First-principles data

AlMo5 (Cmmm), -0.75% biaxial strain in the (010) plane by HSE06 hybrid DFT => calculated band gap 0.0 eV
PtPd5As (P4/mmm), -0.75% biaxial strain in the (001) plane by r2SCAN+rVV10 => calculated band gap 0.0 eV
cubic CoV3 (Pm-3n) by r2SCAN+rVV10 => volume 12 Å³/atom
O3-ScNaO2, +6.75% shear strain between [0001] and [1-100] by DD-RSH-CAM => calculated smallest direct gap 8.092 eV, median energy of the optical transitions 12.14 eV
Sr2CoH5 (I4mm) by mTASK => electron effective mass 1.52 m_e
orthorhombic Cr2Sr2O5 (Pmmm), spins alternating (001) planes by GGA-PBEsol => volume 12 Å³/atom
tetragonal CoSc2Mg2 (I4/mmm) by PBEsol+SOC => density of states within about 0.2 eV of the Fermi level 0.593 states/eV per atom, largest orbital moment on one atom, in size 0.034 μB
triclinic C8H6N2O2Se4 (P-1) by r2SCAN+D3(BJ) => volume 13 Å³/atom
CaZn3O4 (Cm) by LAK (remark: doubtful: it includes the strain energy of another functional's geometry) => formation energy -2.1 eV/atom
hexagonal VMoCr2N4 (P-6m2), -2.25% biaxial strain in the (0001) plane, other dimensions held by HSE06 hybrid DFT => density of states within about 0.2 eV of the Fermi level 0.312 states/eV per atom, energy relative to the unstrained cell 24.28 meV/atom, mean in-plane stress, positive in tension -20.84 GPa
cubic Mn6LuSe8 (Fm-3m), -1% uniaxial strain along [111] by r2SCAN meta-GGA (remark: not the ground state) => magnetic moment 1.9 μB/atom
tetragonal NiCoP (P4/nmm), +3% biaxial strain in the (100) plane by WC => mean in-plane stress, positive in tension 8.274 GPa